DFT results

DFT-r2SCAN gives Os-189 Mossbauer data on OsBe4Si [F-43m, #216] an Os Mössbauer isomer shift with respect to the ¹⁸⁹Ir source of 0.28 mm/s and an electric quadrupole interaction parameter eQV_zz for osmium of 0.00 mm/s.

DFT-r2SCAN predicts that Mn2Ru3Al [Cmmm] has an average Bader volume of Mn of 10.0 Å³, an average Bader volume of Ru of 18.2 Å³ and an average Bader volume of Al of 5.2 Å³.

r²SCAN + spin-orbit coupling gives KScHBP2O9 [P-1, #2] a spin-orbit-induced spin splitting in the valence band of 0.00 meV, a linear-in-k valence-band spin-splitting parameter of 0.00 eV Å, a SOC-induced conduction-band spin splitting of 0.00 meV and a conduction-band spin-splitting constant α of 0.00 eV Å.

r²SCAN+rVV10 gives Ba2GaSbO [P21/m, #11] a conduction-band effective mass along b of 0.14 m_0, an electron effective mass m_e* at 18° to [10−1] of 0.22 m_0 and an electron effective mass m_e* at 4° to [101] of 1.0 m_0.

r²SCAN+U predicts that NaSn2MoF8 [P-1] has a mean Bader charge on sodium atoms of 0.90 e, a mean Bader charge on tin atoms of 1.61 e, a mean Bader charge on molybdenum atoms of 2.20 e and a mean Bader charge on fluorine atoms of -0.79 e.

DFT-r2SCAN gives SrAlGeH [P3m1, #156] a magnitude of e²qQ/h at the Al site of 4.91 MHz, a highest Al NQR frequency of 1.47 MHz, an EFG tensor eigenvalue V_zz for Ge of -3.30 ×10²¹ V/m², a (V_xx − V_yy)/V_zz at the Ge site of 0.00, a magnitude of e²qQ/h at the Ge site of 15.6 MHz and a highest Ge NQR frequency of 2.60 MHz.

r²SCAN+rVV10 gives Rb4InAsCl12 [P4/mmm, #123] an enthalpy of formation of -1.65 eV/atom.

DFT-r2SCAN gives Sr2MnPt3Ga4 [P-4m2, #115] a number of 3d electrons per manganese atom in filled states of 5.5, a centre of gravity of the occupied Mn 3d states with respect to the Fermi energy of -3.27 eV, a number of 5d electrons per platinum atom in filled states of 9.1, a centre of gravity of the occupied Pt 5d states with respect to the Fermi energy of -3.50 eV, a number of 4s electrons per gallium atom in filled states of 1.4 and a centre of gravity of the occupied Ga 4s states with respect to the Fermi energy of -6.55 eV.

r²SCAN+U+rVV10 gives ZnMnCl6 [P-31m] an electron effective mass in the ab plane of 13 m_0 and a c-axis electron effective mass of 43 m_0.

DFT-r2SCAN gives TiMnIr2 [P4/mmm, #123] a magnitude of e²qQ/h at the Mn site of 8.21 MHz and a highest Mn NQR frequency of 2.46 MHz.

DFT-r2SCAN predicts that EuAg4Sb2 [R-3m, #166] has a theoretical E_gap of 0.00 eV.

DFT-r2SCAN gives LaAg3Ga3 [P21/m, #11] an interband part of Im ε(ω) at a photon energy of 3 eV of 13 and an interband part of Im ε(ω) at a photon energy of 5 eV of 6.3.

DFT-r2SCAN predicts that Fe3GaSn2 [P6/mmm, #191] has a volume of 17.1 Å³/atom.

r²SCAN+rVV10 gives SrMnC [P4/nmm, #129] a d_NN(Mn–C) of 2.01 Å and a d_NN(Sr–C) of 2.98 Å.

DFT-r2SCAN gives CsTl(SO4)2 [R-3, #148] a conduction-band effective mass of 1.90 m_0.

DFT-r2SCAN predicts that NbRhGe [F-43m] has an average Bader volume of Nb of 14.5 Å³, an average Bader volume of Rh of 19.6 Å³ and an average Bader volume of Ge of 18.2 Å³.

DFT-r2SCAN predicts that CrRh3Zn2 [Cmmm, #65] has a plasma frequency of 3.52 eV, a root-mean-square Fermi velocity of 4.48 ×10⁵ m/s, a figure of merit ρ_0λ of 18.7 ×10⁻¹⁶ Ω m², a ħω_p,min of 3.10 eV, a largest principal plasma frequency of 3.89 eV and a product of bulk resistivity and mean free path (ρ_0λ) along the optimal axis of 15.6 ×10⁻¹⁶ Ω m².

DFT-r2SCAN gives CaScO(BO3) [Pnma] an average Bader volume of Ca of 11.5 Å³, an average Bader volume of Sc of 8.6 Å³, an average Bader volume of B of 1.6 Å³ and an average Bader volume of O of 14.8 Å³.

DFT-r2SCAN gives PdTiF6 [R-3, #148] a K/G of 0.95, a longitudinal sound velocity v_L of 3.49 km/s, a transverse acoustic velocity of 2.31 km/s, a mean sound velocity v_m of 2.53 km/s, a Debye temperature θ_D of 316 K and a lower limit of lattice thermal conductivity of 0.80 W m⁻¹ K⁻¹.

r²SCAN+rVV10 predicts that Ho4RuBr5 [P42/nnm, #134] has a valence-band hole effective mass within the ab plane of 1.8 m_0 and a hole effective mass along the c axis of 1.6 m_0.

r²SCAN+rVV10 predicts that LiTeO2Cl [P21/m, #11] has an EFG tensor eigenvalue V_zz for Li of -0.108 ×10²¹ V/m², a (V_xx − V_yy)/V_zz at the Li site of 0.99, a magnitude of e²qQ/h at the Li site of 0.105 MHz, a highest Li NQR frequency of 0.060 MHz, an EFG tensor eigenvalue V_zz for Te of -62.6 ×10²¹ V/m² and a (V_xx − V_yy)/V_zz at the Te site of 0.22.

DFT-r2SCAN gives PrIrGe2 [Immm] a maximum ρλ over the transport axes of 47.2 ×10⁻¹⁶ Ω m².

DFT-r2SCAN predicts that SrLa4Pt4 [I4/m, #87] has a stiffness coefficient c16 of 6.7 GPa.

DFT-r2SCAN predicts that LiY2Os [Fm-3m, #225] has an average Bader volume of Li of 3.7 Å³, an average Bader volume of Y of 18.0 Å³ and an average Bader volume of Os of 43.6 Å³.

DFT-r2SCAN predicts that SrY3Pt8 [P3m1, #156] has a plasma frequency of 2.85 eV, a root-mean-square Fermi velocity of 3.32 ×10⁵ m/s, a figure of merit ρ_0λ of 21.7 ×10⁻¹⁶ Ω m², a ħω_p,min of 2.74 eV, a largest principal plasma frequency of 3.06 eV and a product of bulk resistivity and mean free path (ρ_0λ) along the optimal axis of 19.1 ×10⁻¹⁶ Ω m².

DFT-r2SCAN predicts that Y2Ni3AlGe4 [P-4m2, #115] has a shear modulus G of 52.4 GPa, a Young modulus of 137 GPa, a Poisson coefficient of 0.31, a density of 6.83 g/cm^3, a bulk modulus B of 122 GPa and an A^U of 0.41.

r²SCAN+rVV10 predicts that La4SnAs2Te [P2/m, #10] has a plasma frequency of 1.73 eV, a root-mean-square Fermi velocity of 4.00 ×10⁵ m/s, a figure of merit ρ_0λ of 69.8 ×10⁻¹⁶ Ω m², a ħω_p,min of 1.42 eV, a largest principal plasma frequency of 1.93 eV and a product of bulk resistivity and mean free path (ρ_0λ) along the optimal axis of 50.8 ×10⁻¹⁶ Ω m².

DFT-r2SCAN predicts that Pd9ZnIn2 [P4/mmm, #123] has a reflectivity at 450 nm of 59 %, a reflectivity at 550 nm of 66 %, a reflectivity at 633 nm of 67 % and a reflectivity at 650 nm of 67 %.

DFT-r2SCAN gives Hf3Ni4Si2 [P-62m] a real part of the dielectric constant at a wavelength of 633 nm of 8.5 and a dielectric loss factor ε″ at 633 nm wavelength of 26.

DFT-HSE06 gives CsZnTiCl6 [C2, #5] a magnitude of the largest Ti magnetic moment within atomic spheres of 0.83 μB.

r²SCAN shifted to the HSE06 gap predicts that LaTa(PO4)2(SO4) [Cc, #9] has a refractive index for 589 nm light polarised parallel to the b-axis of 1.68, a refractive index at 11° from [001] at a wavelength of 589 nm of 1.68 and a 589 nm refractive index along an indicatrix axis inclined at 48° to a of 1.70.

r²SCAN+rVV10 predicts that Sn3SbSe2 [Pnma, #62] has a centre of gravity of the occupied Sb 5p states with respect to the Fermi energy of -3.25 eV, a number of 4p electrons per selenium atom in filled states of 4.5 and a centre of gravity of the occupied Se 4p states with respect to the Fermi energy of -3.38 eV.